{"formula": "orthorhombic Zn₂Mg₂TeSe₃", "sg": "Fmm2", "case": "(001) biaxial strain, ε_∥ = +1.5%, ε_⊥ = 0", "xc": "HSE06@PBE", "theoretical E_gap [eV]": 2.28}
{"formula": "Zr2Ti4NbN7", "sg": "R-3m", "case": "at 6 GPa", "xc": "DFT-LDA", "theoretical E_gap [eV]": 0.00}
{"formula": "orthorhombic HgCd₂STe₂", "sg": "Imm2", "case": "+1.6% [001] uniaxial strain", "xc": "r2SCAN meta-GGA", "theoretical E_gap [eV]": 0.42}
{"formula": "tetragonal V₆Na₃N₁₁", "sg": "P4bm", "case": "pressurized to 4 GPa", "xc": "AM05", "theoretical E_gap [eV]": 0.79}
{"formula": "monoclinic Au₃KS₂", "sg": "C2/m", "case": "(001)-plane biaxial strain: -0.75%", "xc": "DFT (PBE)", "theoretical E_gap [eV]": 1.26}
{"formula": "orthorhombic ordered Hf₀.₇₅Zr₀.₂₅O₂", "sg": "Amm2", "case": "+1.6% [100] uniaxial strain", "xc": "HSE06@PBE", "theoretical E_gap [eV]": 6.31}
{"formula": "rhombohedral Al₂NP", "sg": "R3m", "case": "+1% [11-20] uniaxial strain", "xc": "PBE+D3(BJ)", "theoretical E_gap [eV]": 0.00}
{"formula": "monoclinic GaIn₄PSb₄", "sg": "Cm", "xc": "DFT-LDA", "theoretical E_gap [eV]": 0.00}
{"formula": "SnSiGe2", "sg": "I-42d", "case": "+2% uniaxial strain along [001]", "xc": "DFT (PBE)", "theoretical E_gap [eV]": 0.00}
{"formula": "CdZnS2", "sg": "P-4m2", "case": "-4.5% biaxial strain in the (001) plane, other dimensions held", "xc": "HSE06 hybrid DFT", "theoretical E_gap [eV]": 2.38}
{"formula": "WS₂ (tungsten disulphide)", "case": "ultrathin sheet, in-plane ε_xx = ε_yy = +1%", "xc": "LDA (VWN)", "theoretical E_gap [eV]": 0.00}
{"formula": "Hf2ZrTiS8", "sg": "I-42m", "xc": "HSE06 hybrid DFT", "theoretical E_gap [eV]": 1.51}
{"formula": "orthorhombic Ni₃Ir₅Ge₄", "sg": "Pmm2", "case": "pressurized to 2 GPa", "xc": "DFT (PBEsol)", "theoretical E_gap [eV]": 0.00}
{"formula": "K3TaNb2O9", "sg": "Cm", "case": "+1% biaxial strain in the (100) plane", "xc": "HSE06@PBE", "theoretical E_gap [eV]": 3.91}
{"formula": "orthorhombic GeSi₂O₆", "sg": "C222", "case": "(001)-plane biaxial strain: -0.8%", "xc": "DFT (PBE)", "theoretical E_gap [eV]": 4.72}
{"formula": "rock-salt YbSe", "sg": "Fm-3m", "xc": "r2SCAN0", "theoretical E_gap [eV]": 1.98, "experimental value": "optical gap = 1.5 eV (optical absorption)"}